DFT results

Crystal & Space group & System & Method & Remark & Surface energy per unit area [J/m^2] \\
\hline
La2NSeF & C2/m & (110) surface, 11.4 Å film & GGA-PBEsol & - & 0.88 \\
intermetallic CoNiCu & P4/nmm & (1 0 0) surface plane, 6.2 Å slab & SCAN+rVV10 & doubtful: it includes the strain energy of another functional's geometry & 2.55 \\